## ZnAg₂SiTe₄ (space group I4̄, No. 82), (100) facet
r2SCAN+rVV10 results
remark: perhaps lowered by a distortion
surface energy γ: 0.47 J/m2

## Cu3AsS4 (space group I-42m), (111) surface
r2SCAN results
surface energy γ: 0.38 J/m2

## LiNbO3-type magnesium metastannate, (101̄4) facet
r2SCAN results
remark: may be polar
surface energy γ: 2.00 J/m2

## RbH₃P₂O₆ (space group P1̄, No. 2), (011) facet
r2SCAN+rVV10 results
surface energy γ: 0.34 J/m2